Calculated properties

GaIr4Pr in P-6m2, hexagonal / r²SCAN / ΔH_f: -0.52 eV per atom
NiAs-type ZrTe in P63/mmc, hexagonal / r²SCAN / ΔH_f: -0.96 eV per atom
PtMgY in P-62m, hexagonal / r²SCAN / ΔH_f: -1.01 eV per atom
Al9Pd4O16 in P-3m1, trigonal / r²SCAN / ΔH_f: -2.59 eV per atom